Computed values

## SrHgSb<sub>2</sub>O<sub>7</sub> (space group P4<sub>1</sub>22)
HSE06 results
calculated least direct gap: 2.21 eV
density: 7.42 g/cm³
energy above competing phases: 21 meV/atom

## YPt<sub>4</sub>In (space group C2/m)
r²SCAN results
bulk modulus: 164 GPa

## CsAgCoF<sub>6</sub> (space group P-1)
r2SCAN+U results
calculated band gap: 1.02 eV

## monoclinic divanadium trioxide
r2SCAN+U results
lead of the best altermagnetic order over the best other: -15.9 meV per magnetic atom